crystal, symmetry, system, theory, remark, result
WIr3, -, "thin (100)-oriented layer, approximately 9 Å in thickness, {0001}-oriented in the parent hexagonal frame, cobalt in place of the outermost iridium", HSE06, doubtful, work function φ 4.52 eV
Ca5Pb3, P63/mcm, "(10-11) slab, t_film = 7.8 Å", PBEsol, -, surface energy per unit area 0.70 J m⁻²
Cd2SnO4, C2/m, -, MACE-MPA-0 (machine-learned potential), without LO-TO splitting, highest optical phonon frequency at Γ 610 cm-1
Ba3Sr2Pt, -, "thin (100)-oriented layer, approximately 9 Å thick, indexed in the unit cell of the ordered structure", TM, -, electronic density of states near the Fermi level (within about 0.2 eV) 1.011 states/eV per atom